Relaxed structures from a DFT study of interstitial Ni at the C core of the Frank partial of vacancy type in SiC (P63mc)

They can include metastable forms and reference structures, such as a clean host or a free molecule. Learned potentials proposed many of the starting structures, and made any amorphous part.

The defect in the dipole's cell (C360NiSi360, charge +1, net moment 1 μB), relaxed in r2SCAN:
721
Lattice="15.9459 -19.0004 0.0069 16.0182 19.0004 0.1043 0 0 12.3107" pbc="T T T"
C 17.713 -11.618 0.033
C 15.942 -9.073 0.034
C 14.215 -6.503 0.038
Si 21.256 -10.853 0.055
C 21.255 -8.973 0.059
Si 19.475 -8.417 0.054
Si 24.803 -8.031 0.068
C 19.49 -6.535 0.069
Si 15.997 -5.932 0.058
Si 21.244 -5.855 0.074
C 16.051 -4.063 0.084
C 21.263 -3.992 0.09
Si 12.601 -3.366 0.056
Si 17.812 -3.436 0.097
C 17.888 -1.564 0.132
C 12.751 -1.536 0.108
Si 11.042 -0.916 0.144
Si 16.149 -0.94 0.131
Si 21.364 -0.911 0.143
C 8.956 2.883 0.102
C 14.283 3.402 0.132
C 19.484 3.421 0.143
Si 10.715 3.75 0.126
Si 21.24 3.987 0.141
Si 16.024 4.053 0.132
C 10.677 5.607 0.104
Si 7.099 5.79 0.071
C 21.267 5.847 0.106
C 16.002 5.927 0.113
Si 12.451 6.375 0.107
Si 17.764 6.57 0.11
C 7.121 7.684 0.068
C 12.466 8.253 0.092
C 17.766 8.464 0.091
Si 10.66 8.688 0.083
Si 15.99 9.078 0.09
C 10.666 10.568 0.068
C 10.991 0.884 0.215
C 16.12 0.926 0.159
Si 14.382 1.541 0.158
Si 19.536 1.551 0.204
C 21.272 0.917 0.291
Si 9.162 1.034 0.293
Si 5.883 0.657 1.264
C 8.089 -3.388 1.408
C 25.254 0.462 1.354
C 16.748 -16.741 1.517
C 13.224 -14.042 1.52
Si 15.019 -13.486 1.538
C 9.728 -11.116 1.524
Si 13.286 -10.836 1.545
C 7.95 -8.413 1.505
Si 11.53 -8.184 1.538
C 11.548 -6.31 1.546
C 6.192 -5.681 1.494
Si 8.016 -5.29 1.473
C 2.634 -2.89 1.479
Si 4.46 -2.267 1.469
Si 24.232 -1.103 1.542
C 4.273 -0.313 1.486
Si 0.729 0.334 1.49
Si 27.175 0.529 1.497
C 6.196 2.558 1.549
Si 2.616 2.914 1.533
C 18.595 -14.167 1.559
Si 20.37 -13.443 1.587
C 15.041 -11.571 1.557
C 20.388 -11.537 1.595
Si 18.596 -10.968 1.579
C 18.599 -9.077 1.588
C 13.277 -8.949 1.555
C 23.928 -8.732 1.607
Si 16.833 -8.45 1.579
Si 22.122 -8.288 1.603
C 16.856 -6.564 1.596
C 22.125 -6.424 1.611
Si 13.362 -5.854 1.577
Si 18.62 -5.929 1.609
Si 23.873 -5.703 1.604
C 18.661 -4.059 1.631
C 13.426 -4.004 1.608
C 23.851 -3.884 1.6
Si 15.206 -3.426 1.626
Si 20.408 -3.399 1.636
Si 9.998 -3.202 1.555
Si 25.504 -2.973 1.598
C 29.109 -2.935 1.582
C 10.211 -1.442 1.647
C 30.858 -0.305 1.578
C 27.353 2.516 1.58
Si 29.171 3.025 1.601
Si 7.998 3.353 1.637
Si 23.867 3.794 1.581
C 8.009 5.252 1.622
C 23.924 5.639 1.594
C 13.363 5.837 1.648
Si 25.746 5.99 1.611
Si 9.767 6.113 1.637
Si 15.12 6.535 1.648
Si 20.408 6.504 1.643
C 9.794 7.993 1.624
Si 7.98 8.395 1.61
C 15.122 8.422 1.632
C 20.414 8.387 1.625
Si 23.991 8.7 1.613
Si 13.33 8.944 1.628
Si 18.654 9.075 1.626
C 13.323 10.843 1.611
C 18.645 10.976 1.612
Si 11.515 11.302 1.606
Si 22.212 11.397 1.61
Si 16.862 11.634 1.611
C 11.501 13.216 1.595
C 16.849 13.559 1.597
Si 13.221 14.088 1.591
Si 18.645 14.18 1.595
Si 14.964 16.755 1.58
C 15.297 -1.561 1.666
C 20.5 -1.54 1.675
Si 13.566 -0.937 1.67
Si 18.742 -0.936 1.676
C 13.552 0.912 1.696
C 18.694 0.928 1.73
Si 11.81 1.492 1.722
Si 16.957 1.56 1.699
C 11.66 3.311 1.67
C 16.887 3.436 1.673
C 22.082 3.358 1.685
Si 13.399 3.984 1.666
Si 18.634 4.054 1.677
C 18.633 5.93 1.652
Ni 8.268 -1.396 1.814
Si 22.162 1.514 1.87
C 8.371 0.442 1.985
C 7.045 0.005 2.47
Si 24.47 1.272 2.838
C 14.021 -16.692 3.036
Si 8.86 -7.899 3.045
C 8.863 -6.01 3.028
Si 5.308 -4.996 3.031
C 5.336 -3.032 3.012
Si 7.18 -2.82 2.998
C 1.65 -0.312 3.036
Si 3.458 0.335 3.039
Si 15.846 -16.088 3.058
C 15.899 -14.165 3.078
Si 17.692 -13.533 3.098
Si 12.373 -13.307 3.061
C 17.712 -11.619 3.114
C 12.383 -11.397 3.08
Si 15.938 -10.965 3.101
Si 21.257 -10.852 3.141
Si 10.637 -10.594 3.067
C 15.942 -9.073 3.112
C 21.255 -8.973 3.139
C 10.612 -8.709 3.073
Si 14.188 -8.379 3.101
Si 19.476 -8.418 3.132
Si 24.803 -8.03 3.147
C 14.216 -6.504 3.116
C 19.49 -6.535 3.146
C 24.807 -6.162 3.143
Si 15.998 -5.933 3.135
Si 10.701 -5.655 3.101
Si 26.527 -5.265 3.141
C 10.772 -3.815 3.148
Si 22.999 -3.311 3.137
C 26.498 -3.337 3.135
Si 28.157 -2.334 3.116
C 23.161 -1.416 3.111
C 28.046 -0.273 3.063
Si 29.934 0.356 3.11
C 3.533 2.278 3.074
Si 5.324 3.045 3.105
C 24.686 3.089 3.101
Si 26.532 3.318 3.127
C 5.338 4.965 3.132
C 26.593 5.237 3.148
Si 23.066 6.318 3.144
C 10.667 10.568 3.147
Si 14.178 11.553 3.148
C 14.153 13.495 3.133
C 19.526 13.496 3.137
Si 15.933 14.189 3.134
C 15.901 16.119 3.122
Si 17.718 16.76 3.125
Si 21.245 -5.855 3.152
C 16.052 -4.064 3.161
C 21.263 -3.992 3.168
Si 12.592 -3.367 3.158
Si 17.812 -3.436 3.173
C 17.888 -1.564 3.208
C 12.718 -1.535 3.218
Si 10.993 -0.917 3.205
Si 16.15 -0.94 3.206
Si 21.365 -0.911 3.22
C 16.123 0.926 3.233
Si 14.387 1.541 3.228
C 8.99 2.943 3.213
C 14.285 3.402 3.207
C 19.483 3.421 3.221
Si 10.732 3.775 3.205
Si 21.239 3.987 3.219
Si 16.025 4.054 3.208
C 10.686 5.622 3.182
Si 7.097 5.786 3.158
C 21.267 5.847 3.184
C 16.003 5.928 3.19
Si 12.456 6.382 3.184
Si 17.765 6.57 3.188
C 7.12 7.682 3.15
C 23.072 8.19 3.151
C 12.469 8.257 3.17
C 17.767 8.464 3.17
Si 10.66 8.689 3.162
Si 21.319 8.945 3.16
Si 15.991 9.078 3.168
C 21.307 10.838 3.15
C 15.978 10.983 3.153
Si 19.537 11.575 3.151
C 11.035 0.881 3.273
Si 19.536 1.551 3.281
C 21.272 0.917 3.369
Si 9.256 1.12 3.4
Si 6.285 0.344 4.3
C 25.253 0.462 4.432
C 8.045 -3.457 4.529
Si 4.464 -2.293 4.55
C 4.471 -0.33 4.517
C 16.753 -16.741 4.598
C 18.596 -14.172 4.64
C 13.223 -14.042 4.599
Si 15.018 -13.486 4.616
C 15.04 -11.572 4.635
C 9.727 -11.117 4.603
Si 13.286 -10.837 4.623
C 13.279 -8.951 4.634
C 7.949 -8.416 4.586
Si 11.531 -8.189 4.622
C 11.556 -6.319 4.636
C 6.177 -5.703 4.574
Si 8.005 -5.33 4.566
C 2.636 -2.891 4.557
Si 24.232 -1.102 4.619
Si 0.746 0.334 4.57
Si 27.174 0.529 4.576
C 6.309 2.363 4.604
Si 2.622 2.909 4.608
Si 20.375 -13.459 4.67
C 20.39 -11.547 4.679
Si 18.598 -10.972 4.659
C 18.601 -9.08 4.666
C 23.928 -8.734 4.686
Si 16.834 -8.451 4.657
Si 22.123 -8.288 4.681
C 16.858 -6.566 4.673
C 22.126 -6.424 4.689
Si 13.367 -5.858 4.657
Si 18.621 -5.93 4.686
Si 23.874 -5.702 4.682
C 18.661 -4.06 4.708
C 13.437 -4.009 4.689
C 23.852 -3.884 4.678
Si 15.213 -3.428 4.705
Si 20.409 -3.399 4.713
Si 9.866 -3.093 4.652
Si 25.504 -2.972 4.676
C 29.111 -2.933 4.66
C 15.305 -1.563 4.741
Si 13.581 -0.934 4.744
C 30.868 -0.304 4.659
C 27.353 2.516 4.659
Si 29.171 3.025 4.68
C 11.672 3.307 4.743
Si 8.015 3.353 4.714
Si 23.866 3.794 4.659
Si 13.407 3.985 4.744
C 8.009 5.25 4.708
C 23.924 5.638 4.673
C 13.365 5.837 4.726
C 18.633 5.931 4.731
Si 25.745 5.989 4.689
Si 9.769 6.111 4.716
Si 15.121 6.535 4.726
Si 20.408 6.504 4.721
C 9.794 7.99 4.704
Si 7.98 8.392 4.691
C 15.122 8.422 4.711
C 20.415 8.387 4.704
Si 23.991 8.698 4.693
Si 13.33 8.944 4.706
Si 18.654 9.074 4.708
C 13.323 10.843 4.69
C 18.645 10.975 4.696
Si 11.515 11.302 4.684
Si 22.204 11.387 4.693
Si 16.862 11.634 4.691
C 11.502 13.216 4.674
C 16.85 13.56 4.676
Si 13.222 14.089 4.669
Si 18.646 14.177 4.676
Si 14.968 16.757 4.659
C 20.501 -1.54 4.752
C 10.006 -1.248 4.794
Si 18.743 -0.936 4.752
C 13.575 0.912 4.772
C 18.694 0.928 4.807
Si 11.841 1.49 4.79
Si 16.957 1.56 4.776
C 16.887 3.437 4.751
C 22.081 3.358 4.763
Si 18.634 4.054 4.755
Si 22.161 1.514 4.948
C 8.806 -0.218 4.967
C 7.456 -0.704 5.315
Si 24.469 1.272 5.916
Si 7.23 -2.552 5.974
C 14.023 -16.691 6.114
Si 15.849 -16.088 6.134
Si 12.372 -13.307 6.139
Si 10.636 -10.596 6.146
Si 8.863 -7.9 6.127
C 8.869 -6.016 6.108
Si 5.334 -4.952 6.109
C 5.376 -2.982 6.081
C 1.71 -0.312 6.095
C 28.049 -0.272 6.14
Si 3.546 0.334 6.084
C 3.563 2.263 6.138
Si 5.364 2.959 6.147
C 15.898 -14.166 6.155
Si 17.692 -13.537 6.174
C 17.711 -11.622 6.191
C 12.382 -11.398 6.158
Si 15.938 -10.966 6.179
Si 21.259 -10.856 6.217
C 15.944 -9.075 6.19
C 21.257 -8.975 6.217
C 10.611 -8.713 6.153
Si 14.19 -8.38 6.179
Si 19.478 -8.42 6.21
Si 24.804 -8.031 6.224
C 14.22 -6.505 6.195
C 19.492 -6.536 6.224
C 24.808 -6.162 6.22
Si 16.001 -5.934 6.214
Si 21.245 -5.855 6.23
Si 10.697 -5.624 6.162
Si 26.528 -5.264 6.219
C 16.057 -4.065 6.24
C 21.263 -3.992 6.245
C 10.757 -3.761 6.188
Si 12.591 -3.368 6.224
Si 22.999 -3.311 6.215
C 26.498 -3.336 6.213
Si 28.159 -2.332 6.193
C 23.161 -1.415 6.189
Si 29.94 0.357 6.187
C 24.686 3.089 6.179
Si 26.531 3.318 6.204
C 5.361 4.907 6.192
C 26.592 5.237 6.226
Si 7.101 5.773 6.235
Si 23.066 6.318 6.223
C 7.12 7.674 6.23
C 23.072 8.189 6.231
C 12.467 8.252 6.247
Si 10.66 8.687 6.24
Si 21.319 8.945 6.242
Si 15.991 9.079 6.247
C 10.667 10.567 6.225
C 21.307 10.836 6.235
C 15.979 10.984 6.232
Si 14.179 11.554 6.226
Si 19.545 11.586 6.231
C 14.155 13.497 6.211
C 19.545 13.514 6.217
Si 15.936 14.192 6.213
C 15.909 16.123 6.2
Si 17.732 16.76 6.201
Si 17.815 -3.436 6.251
C 17.892 -1.564 6.285
C 12.741 -1.539 6.285
Si 11.045 -0.908 6.301
Si 16.155 -0.94 6.282
Si 21.365 -0.911 6.298
C 11.058 0.89 6.339
C 16.128 0.926 6.312
Si 14.394 1.543 6.308
C 8.966 2.846 6.263
C 14.287 3.403 6.287
C 19.483 3.421 6.299
Si 10.732 3.742 6.276
Si 21.239 3.987 6.297
Si 16.027 4.054 6.287
C 10.679 5.599 6.257
C 21.267 5.847 6.263
C 16.004 5.928 6.269
Si 12.454 6.374 6.261
Si 17.765 6.57 6.267
C 17.767 8.464 6.25
C 21.27 0.917 6.447
Si 9.259 1.009 6.428
Si 19.535 1.551 6.359
C 8.058 -3.388 7.54
C 25.253 0.462 7.509
C 6.188 -5.681 7.65
Si 8.009 -5.276 7.618
C 2.646 -2.885 7.636
Si 4.479 -2.293 7.627
C 4.451 -0.325 7.644
Si 0.773 0.335 7.636
C 16.765 -16.742 7.669
C 18.6 -14.18 7.71
C 13.222 -14.042 7.676
Si 15.017 -13.485 7.692
Si 20.384 -13.483 7.732
C 15.038 -11.57 7.712
C 20.394 -11.562 7.745
C 9.726 -11.119 7.681
Si 18.601 -10.978 7.733
Si 13.284 -10.835 7.7
C 18.604 -9.084 7.743
C 13.277 -8.947 7.711
Si 16.837 -8.454 7.735
C 7.949 -8.413 7.664
Si 11.528 -8.179 7.694
C 11.551 -6.301 7.701
Si 13.366 -5.855 7.732
Si 9.875 -3.071 7.719
C 29.114 -2.931 7.737
Si 24.231 -1.102 7.697
C 30.883 -0.302 7.728
Si 6.183 0.399 7.681
Si 27.174 0.529 7.651
C 6.304 2.343 7.71
C 27.352 2.517 7.736
Si 2.637 2.902 7.68
Si 23.866 3.793 7.737
Si 13.224 14.09 7.747
Si 14.973 16.759 7.735
C 23.93 -8.736 7.762
Si 22.125 -8.288 7.757
C 16.86 -6.568 7.751
C 22.127 -6.424 7.766
Si 18.623 -5.93 7.764
Si 23.874 -5.702 7.759
C 18.663 -4.06 7.786
C 13.434 -4.006 7.76
C 23.851 -3.884 7.755
Si 15.213 -3.428 7.779
Si 20.41 -3.399 7.791
Si 25.504 -2.972 7.753
C 15.31 -1.562 7.817
C 20.502 -1.54 7.829
Si 13.589 -0.932 7.823
Si 18.745 -0.935 7.83
Si 29.17 3.026 7.756
Si 8.027 3.315 7.792
C 11.667 3.307 7.823
C 16.887 3.437 7.83
C 22.081 3.358 7.841
Si 13.404 3.984 7.822
Si 18.634 4.054 7.834
C 8.016 5.219 7.777
C 23.923 5.638 7.751
C 13.364 5.835 7.804
C 18.633 5.93 7.809
Si 25.744 5.988 7.767
Si 9.771 6.099 7.792
Si 15.121 6.535 7.804
Si 20.408 6.504 7.8
C 9.795 7.981 7.78
Si 7.981 8.389 7.766
C 15.122 8.422 7.788
C 20.414 8.387 7.784
Si 23.99 8.701 7.771
Si 13.329 8.941 7.784
Si 18.655 9.078 7.786
C 13.323 10.842 7.767
C 18.648 10.981 7.773
Si 11.516 11.302 7.762
Si 22.211 11.402 7.769
Si 16.864 11.637 7.768
C 11.503 13.217 7.751
C 16.854 13.563 7.754
Si 18.653 14.183 7.754
C 10.045 -1.232 7.856
C 13.574 0.913 7.85
C 18.693 0.928 7.886
Si 11.839 1.493 7.873
Si 16.956 1.561 7.857
C 8.849 -0.187 7.982
Si 22.161 1.514 8.026
C 7.5 -0.699 8.266
Si 7.249 -2.532 9.009
Si 24.469 1.272 8.993
C 14.023 -16.691 9.187
Si 15.849 -16.088 9.205
C 15.898 -14.165 9.228
Si 17.692 -13.536 9.246
Si 12.372 -13.306 9.216
C 12.381 -11.396 9.235
Si 10.635 -10.593 9.22
C 10.609 -8.709 9.224
Si 8.862 -7.885 9.199
C 8.866 -5.994 9.173
Si 10.696 -5.616 9.233
Si 5.342 -4.938 9.186
C 5.39 -2.964 9.159
C 1.696 -0.309 9.18
C 28.049 -0.271 9.213
Si 3.521 0.342 9.205
C 3.558 2.27 9.224
C 17.711 -11.622 9.264
Si 15.938 -10.966 9.254
Si 21.259 -10.856 9.285
C 15.944 -9.074 9.267
C 21.258 -8.975 9.29
Si 14.19 -8.379 9.254
Si 19.478 -8.419 9.286
Si 24.804 -8.031 9.301
C 14.22 -6.505 9.269
C 19.491 -6.536 9.302
C 24.808 -6.162 9.297
Si 16.001 -5.934 9.289
Si 21.245 -5.855 9.307
Si 26.528 -5.264 9.296
C 16.057 -4.065 9.314
C 21.263 -3.992 9.324
C 10.761 -3.753 9.257
Si 12.594 -3.365 9.298
Si 17.815 -3.436 9.328
Si 22.999 -3.311 9.293
C 26.498 -3.336 9.29
Si 28.158 -2.333 9.269
C 23.161 -1.416 9.267
Si 29.939 0.357 9.256
C 8.959 2.842 9.347
Si 5.355 2.975 9.264
C 24.686 3.089 9.256
Si 26.531 3.318 9.282
C 5.356 4.917 9.266
C 26.592 5.237 9.304
C 10.677 5.596 9.337
Si 7.103 5.77 9.305
C 21.267 5.847 9.34
C 16.003 5.928 9.346
Si 23.066 6.319 9.301
Si 12.452 6.372 9.34
Si 17.765 6.571 9.344
C 7.121 7.671 9.3
C 23.072 8.191 9.309
C 12.466 8.25 9.325
C 17.767 8.465 9.327
Si 10.66 8.685 9.317
Si 21.321 8.95 9.318
Si 15.991 9.079 9.325
C 10.667 10.566 9.301
C 21.31 10.844 9.31
C 15.98 10.985 9.309
Si 14.179 11.554 9.303
Si 19.549 11.593 9.308
C 14.156 13.497 9.289
C 19.551 13.522 9.295
Si 15.938 14.193 9.29
C 15.91 16.123 9.277
Si 17.732 16.762 9.28
C 17.893 -1.564 9.362
C 12.748 -1.537 9.359
Si 11.054 -0.903 9.381
Si 16.157 -0.939 9.36
Si 21.364 -0.911 9.376
C 11.055 0.894 9.419
C 16.121 0.927 9.393
Si 14.384 1.543 9.393
Si 19.535 1.551 9.437
C 14.283 3.403 9.366
C 19.483 3.421 9.377
Si 10.726 3.738 9.359
Si 21.239 3.987 9.375
Si 16.024 4.054 9.365
C 21.271 0.917 9.525
Si 9.25 0.999 9.491
C 8.064 -3.385 10.608
C 25.254 0.462 10.586
C 16.751 -16.74 10.743
C 7.951 -8.406 10.739
C 6.189 -5.675 10.728
Si 8.009 -5.272 10.691
C 2.644 -2.883 10.715
Si 4.477 -2.269 10.707
Si 0.734 0.335 10.707
Si 27.175 0.529 10.728
C 18.595 -14.168 10.784
C 13.223 -14.042 10.753
Si 15.019 -13.486 10.769
Si 20.37 -13.446 10.797
C 15.04 -11.571 10.789
C 20.388 -11.539 10.813
C 9.727 -11.115 10.757
Si 18.596 -10.969 10.807
Si 13.286 -10.836 10.777
C 18.6 -9.078 10.82
C 13.279 -8.949 10.787
C 23.929 -8.735 10.838
Si 16.833 -8.45 10.812
Si 22.123 -8.289 10.834
Si 11.531 -8.186 10.764
C 16.857 -6.565 10.829
C 22.126 -6.425 10.844
C 11.555 -6.317 10.764
Si 13.367 -5.857 10.805
Si 18.621 -5.93 10.842
Si 23.873 -5.703 10.836
C 13.44 -4.008 10.831
C 23.851 -3.884 10.833
Si 9.882 -3.073 10.791
Si 25.504 -2.972 10.83
C 29.11 -2.934 10.814
Si 24.232 -1.102 10.775
C 4.409 -0.315 10.752
C 30.862 -0.303 10.8
C 6.284 2.427 10.818
C 27.354 2.516 10.813
Si 2.619 2.914 10.757
Si 29.172 3.025 10.832
Si 23.867 3.794 10.815
C 23.924 5.638 10.828
Si 25.745 5.99 10.845
Si 7.981 8.391 10.84
Si 23.992 8.705 10.847
C 13.323 10.841 10.844
C 18.649 10.983 10.849
Si 11.515 11.302 10.838
Si 22.211 11.408 10.846
Si 16.865 11.638 10.845
C 11.502 13.216 10.828
C 16.855 13.563 10.832
Si 13.222 14.089 10.824
Si 18.655 14.187 10.831
Si 14.966 16.757 10.811
C 18.661 -4.059 10.864
Si 15.215 -3.427 10.854
Si 20.408 -3.399 10.869
C 15.314 -1.562 10.892
C 20.5 -1.54 10.908
C 10.043 -1.232 10.922
Si 13.593 -0.932 10.899
Si 18.742 -0.936 10.91
C 13.554 0.914 10.936
Si 16.955 1.56 10.935
Si 8.014 3.342 10.873
C 11.661 3.305 10.907
C 16.887 3.436 10.907
C 22.082 3.358 10.919
Si 13.399 3.981 10.902
Si 18.633 4.054 10.911
C 8.012 5.24 10.851
C 13.361 5.834 10.882
C 18.633 5.931 10.886
Si 9.768 6.105 10.87
Si 15.119 6.534 10.882
Si 20.408 6.505 10.876
C 9.795 7.986 10.857
C 15.121 8.421 10.865
C 20.415 8.389 10.859
Si 13.328 8.942 10.861
Si 18.655 9.079 10.862
C 8.839 -0.184 11.023
C 18.693 0.928 10.964
Si 11.807 1.487 10.97
Si 22.162 1.514 11.103
Si 6.082 0.512 11.234
C 7.492 -0.713 11.252
Si 7.244 -2.522 12.061
Si 24.471 1.272 12.071
C 5.39 -2.957 12.239
C 1.622 -0.313 12.247
C 14.022 -16.692 12.266
Si 15.846 -16.088 12.286
C 15.9 -14.165 12.308
Si 17.693 -13.532 12.327
Si 12.373 -13.306 12.293
C 12.382 -11.396 12.312
Si 15.938 -10.965 12.333
Si 10.636 -10.591 12.299
C 10.611 -8.705 12.302
Si 14.187 -8.378 12.333
Si 8.859 -7.888 12.277
C 8.863 -5.993 12.253
Si 10.705 -5.651 12.294
Si 5.342 -4.935 12.263
C 10.782 -3.814 12.295
Si 28.157 -2.334 12.347
C 23.161 -1.416 12.344
C 28.047 -0.272 12.293
Si 3.408 0.33 12.263
Si 29.935 0.356 12.337
C 3.528 2.286 12.297
Si 5.31 3.102 12.321
C 24.687 3.089 12.334
C 5.329 4.997 12.334
C 24.807 -6.162 12.375
Si 26.527 -5.265 12.373
Si 22.999 -3.311 12.37
C 26.498 -3.337 12.368
Si 26.532 3.318 12.359
C 26.593 5.238 12.381
Si 23.067 6.319 12.377
C 23.072 8.192 12.384
Si 21.32 8.949 12.394
C 21.31 10.843 12.385
C 15.978 10.983 12.385
Si 14.178 11.553 12.38
Si 19.548 11.591 12.385
C 14.153 13.494 12.365
C 19.551 13.522 12.374
Si 15.932 14.189 12.366
C 15.899 16.118 12.354
Si 17.715 16.758 12.356
